* Cu [Fm3̄m, no. 225], substitutional-interstitial Mg-O pair (Mg on the Cu site), supercell of 108 sites, pair distance 1.90 Å, 4 shared host neighbours, O with 5 neighbouring Cu: r²SCAN (remark: not checked against measurements) E_bind (> 0 attractive, < 0 repulsive) 0.794 eV